## the reaction IrCl(CO)3* → Ir(CO)3* + Cl* on Ir(111) precovered with 5.8 CH3 per nm², 1.03 nm² cell
optB88-vdW//rev-vdW-DF2 results
remark: the same calculation in rev-vdW-DF2 missed its lab check on clean surfaces' barriers; no saddle, as the path falls straight to the products
E$_{max}$(proposed path) − E(gas-phase reactant): -2.06 eV

## perovskite KNbO3, (111) film at 0% biaxial strain, space group Cm
r2SCAN+rVV10 results
remark: not checked against measurements; functionals give different space groups
normalized projection of the VBM onto O atoms: 1
fraction of Nb character at the bottom of the conduction band: 0.84
fraction of O character at the bottom of the conduction band: 0.14

## clean (111) surface of rhodium, band of the symmetric C-H stretch of CH3 bonded to O (one mode per cell) at the reacting site before the step OMe* + H* → MeOH (earlier: MeOH dissociates at a bond to H), slab model with a cell area of 1.0 nm²
rev-vdW-DF2 results
remark: not checked against measurements
surface-normal component of the infrared intensity per cell: 20 km/mol

## hydroxylated ($\bar{1}$11) surface of monoclinic HfO$_{2}$ with 2.3 terminal and 2.3 bridging OH groups per nm², W atom (in C8H19N2OW; bonded to 2 N and O, and to 2 O of the surface) of the adsorbed product of the step O-W(NtBu)2(NMe2)* + H2O → O-W(NtBu)2(OH)* + HNMe2 (earlier: W(NtBu)2(NMe2)2 binds at O-H and loses NMe2 as HNMe2), coverage = 0.76/nm2
r2SCAN ΔSCF on r2SCAN+rVV10 geometries results
remark: its lab check passed, but had no case like this; its calibration, in a metal, may not carry over; the product may have lower forms; less sure for a transition metal in a compound
W 4f7/2 BE (vs. E$_{vac}$ of the adsorbate-free surface, one-point calibration to experiment): 39.14 eV

## MgO (Fm-3m), Au on Mg's site, charge +2, spin 1/2, about D4h symmetry, nucleus: Mg with 6 O at 2.05 to 2.18 Å, 3.04 Å from the atom with the most spin, mean of 8 alike
DD-PBE0 on HSE06 geometries results
remark: the isotropic part lacks core polarization
A$_{iso}$(²⁵Mg): 0.75 MHz
b(²⁵Mg) = (A∥ − a)/2: -0.09 MHz

## (110)-oriented silicon with hydrogen surface termination outside the reaction site, band of the rock of CH3 bonded to Si (2 modes per cell) at the reacting site after the step SiH3CH3(g) → SiH3* + CH3* (at two bonded surface atoms (bare Si and bare Si)), slab model with a cell area of 1.3 nm²
DFT-PBEsol results
remark: not checked against measurements; the product may have lower forms; rough, from few k-points
IR intensity per cell summed over both in-plane directions: 390 km/mol

## α-cristobalite SiO$_{2}$(101) terminated by 4.9 non-geminal single silanol groups per nm², reaction O-Sb(NMe2)2* + H2O → O-Sb(NMe2)(OH)* + HNMe2 (co-reactant's ligand exchange; following O-H* + Sb(NMe2)3 → O-Sb(NMe2)2* + HNMe2; the grafted Sb is bonded to one O of the surface), 1.63 nm² simulation cell
r2SCAN+rVV10 results
remark: the saddle covers only a later part of the step
Bader charge on the reacting Sb atom in the transition state: 1.84 e
Bader charge on the reacting N atom in the transition state: -1.18 e

## Ruddlesden-Popper Ca5Zr4O13, stress-free, space group Cmc21, the ideal Ruddlesden-Popper cell's axes a ≤ b, single domain at 0 K and fixed strain
DFT (LDA) results
remark: not checked against measurements
ΔD/(ε$_{0}$ ΔE) along c between E = ±1 MV/cm: 29.1
change in c-axis polarization from 0 to 1 MV/cm: 2.49 μC cm⁻²
energy-storage density W at E = 1 MV/cm (E ∥ c): 1.24 J/cm³

## Pt/Au(100) (single adatom)
transition-state theory on RPBE with r2SCAN+rVV10's prefactor results
remark: the same calculation in r2SCAN+rVV10 missed its lab check on barriers; the prefactor is assumed, and may be tenfold off; only a scale, as the barrier is under 3 kT
per-path rate constant for adatom exchange with a surface atom at 250 °C: 1.2e+11 s⁻¹
per-path rate constant for adatom exchange with a surface atom at 400 °C: 2.4e+11 s⁻¹

## amorphous In-Ga oxide (In:Ga = 1:5), Ga atom (bonded to 4 O; to 5 O without the defect; 2.31 Å from the defect) at an O vacancy with two H 4.2 and 7.2 Å away (charge +2; as one H on metal and a hydroxyl; the missing O was bonded to 3 Ga; the metals nearest to the vacant site are Ga at 1.9 Å, Ga at 2.2 Å, Ga at 2.3 Å, Ga at 3.0 Å and Ga at 3.0 Å)
HSE06 on r2SCAN geometries results
remark: such values missed their lab check; a learned potential made the glass
⁷¹Ga NMR quadrupolar coupling parameter C_Q: 31.5 MHz

## amorphous In-Ga-Zn-O (In:Ga:Zn = 3:2:1), Zn atom (bonded to 4 O; to 5 O without the defect; 2.53 Å from the defect) at an O vacancy (charge +2; the missing O was bonded to 2 In, 1 Ga and 1 Zn; nearest metals In at 2.5 Å, Zn at 2.5 Å, In at 2.6 Å, Ga at 3.1 Å and Ga at 3.1 Å)
DFT-r2SCAN results
remark: such values missed their lab check; a learned potential made the glass
⁶⁷Zn NQCC (C_Q): -31.9 MHz
quadrupole asymmetry parameter η: 0.78

## gaseous ReO(NMe2), name: (dimethylamido)oxorhenium
G0W0@ωB97X-D3(BJ)//ωB97X-D3(BJ) results
remark: not checked against measurements
E$_{B}$ of occupied level 7 (numbered from the HOMO, degenerate levels grouped): 11.7 eV
E$_{B}$ of occupied level 8 (numbered from the HOMO, degenerate levels grouped): 12.1 eV
E$_{B}$ of occupied level 9 (numbered from the HOMO, degenerate levels grouped): 12.4 eV
E$_{B}$ of occupied level 10 (numbered from the HOMO, degenerate levels grouped): 12.7 eV
E$_{B}$ of occupied level 11 (numbered from the HOMO, degenerate levels grouped): 13.0 eV
E$_{B}$ of occupied level 12 (numbered from the HOMO, degenerate levels grouped): 13.8 eV

## O vacancy near the Si$_{4}$O$_{5}$N$_{2}$-on-Si(001) interface after H addition to the defect, 0.6 Å from interface 2 on the Si side
DFT-HSE06 results
remark: one site in one model; shallow levels aren't counted; a nearby site is lower; a lower state of another sort isn't counted
ground-state charge state in the p-type limit (E$_{F}$ at the Si VBM): 1 e
defect charge state with the Fermi level at the Si conduction band edge: -1 e

## cubic diamond (C), substitutional Tc atom, total magnetic moment 2 μB for q = +1 and 1 μB for q = 0
DFT-HSE06 results
remark: such values missed their lab check
0 K emission peak width (FWHM) for capture of a CBM electron by the +1 charge state: 0.14 eV
full width at half maximum of the emission band at 0 K for hole capture at charge 0: 0.14 eV

## the gas-phase dissociation Ti(OMe)4(SMe2) → Ti(OMe)3(SMe2) + OCH3
PBE0-D3(BJ)//ωB97X-D3(BJ) results
remark: not checked against measurements
dissociation energy at 0 K: 3.75 eV

## rhombohedral LaAlO$_{3}$ (R$\bar{3}$c), substitutional Zr impurity at the La site
r2SCAN with HSE06 band edges results
remark: this method missed its lab check
max. stable charge state q: 1 e

## monoclinic Ga$_{2}$O$_{3}$, Li in an interstitial position, net charge +1 e
PBEsol (partly with r2SCAN force constants) + T-matrix results
remark: not checked against measurements; the defect's scattering is probably a little low; a charged defect's resonance can depend on the cell's size
f$_{res}$,min from the phonon scattering phase shifts, sharp or broad resonance: 2.4 THz

## Ti-doped Zn$_{2}$SnO$_{4}$ (P$_{4122}$), 12.5% Ti_Zn, 3.1×10²¹ cm⁻³, charge-neutral periodic doping, site bonded to 6 oxygen atoms, cell fixed to the undoped r2SCAN lattice, no spin-orbit interaction
DFT-r2SCAN results
remark: not checked against measurements; the valence band edge is ill-defined
Ē(third-lowest majority-spin Ti d level, CB) − E$_{VBM}$: 4.05 eV
bottom of the third-lowest majority-spin Ti d level in the conduction band (above the valence band edge): 3.83 eV
top of the third-lowest majority-spin Ti d level in the conduction band (above the valence band edge): 4.33 eV
filling of the third-lowest majority-spin Ti d level in the conduction band: 0.0 %
share on Ti of the third-lowest majority-spin Ti d level in the conduction band: 77 %

## amorphous SiBCN (hydrogen content 8 at.%, cell composition Si$_{28}$B$_{24}$N$_{54}$C$_{8}$H$_{10}$), reaction B-N + CH3OH → B-OCH3 + H-N of one molecule with one B-N bond, site: one bond selected for low TS energy, length: 1.45 Å, attacked B neighbours: 3 N, leaving N neighbours: 1 H + 2 B, angles to the bond at N: 104°, 118°
r2SCAN+rVV10 results
remark: this method missed its lab check on reaction energies; the glass is a bond-switching model; this glass's gap and easiest reactions may be those of defects; the attacked bond doesn't fully break
ΔE$_{r}$ with respect to the isolated gas molecule and the empty glass host (exothermic if < 0): -2.29 eV

## In1 P1 (F$\bar{4}$3m), substitutional O on the P site at the In core of the Lomer edge dislocation, Burgers vector 1/2⟨110⟩, line along ⟨110⟩, glide plane (001), core structure: 5/7 ring, one defect per 16.7 Å of line
HSE06 on r2SCAN geometries results
remark: the same calculation in r2SCAN missed its lab check in Si; includes the potential of a charged line, which depends on the cell; the crystal between the cell's cores is strongly sheared
binding energy to the dislocation (positive = attractive) at a Fermi level 0.59 eV above the VBM: 1.70 eV
binding energy to the dislocation (positive = attractive) at a Fermi level 0.91 eV above the VBM: 1.70 eV

## β-Si$_{3}$N$_{4}$(0001) with F and NH coverages of 6.0 and 6.0 nm⁻², respectively, ligand transfer F* + Hhfac → hfac* + HF, which hands hfac to a top Si atom (originally bonded to 3 N and 1 F), in-plane supercell area: 1.50 nm2
r2SCAN+rVV10 results
Bader charge on the reacting Si atom in the transition state: 3.22 e
Bader charge on the reacting F atom in the transition state: -0.80 e
Bader charge on the reacting H atom in the transition state: 0.72 e

## Ga dangling bond (backed by two As and one O) with added NH2 near the interface of Al2O3 on cation-terminated In0.5Ga0.5As(001), 0.4 Å deep in In$_{0.5}$Ga$_{0.5}$As, from interface 1 at its cation-terminated top (001) face bordering Al$_{2}$O$_{3}$
DFT-r2SCAN results
remark: one site in one model; the site was built around H, so may be tight; a lower structure may be missing; not checked against measurements
free-radical NH$_{2}$ binding energy (positive for binding), total charge 0 unchanged: 3.38 eV
binding energy relative to the gas-phase NH$_{2}$ radical (positive when bound), Fermi energy at the VBM of In$_{0.5}$Ga$_{0.5}$As: 2.82 eV
NH$_{2}$ binding energy vs. the free radical, positive when bound, E$_{F}$ at In$_{0.5}$Ga$_{0.5}$As mid-gap: 2.92 eV
binding energy (positive if bound) relative to a free NH$_{2}$ radical, Fermi level at the CBM of In$_{0.5}$Ga$_{0.5}$As: 3.01 eV

## wurtzite GaN (P63mc), Mg on Ga's site next to S on N's site, in its lowest form at each charge
DFT-HSE06 results
remark: not checked against measurements
relaxation volume ΔV$_{rel}$ of the 0 charge state: 14.3 Å^3
slope of the defect formation energy versus biaxial strain in the (001) plane (tensile positive) for charge state 0: -311 meV/%
dE_f/dε (uniaxial stress ∥ [100], tensile ε > 0, q = 0): -106 meV/%

## V (Im-3m), in tension along [100], other stresses relaxed
DFT-r2SCAN results
true stress σ at a tensile strain of 1%: 1.64 GPa
true stress σ at a tensile strain of 2.5%: 4.03 GPa
true stress σ at a tensile strain of 5%: 7.77 GPa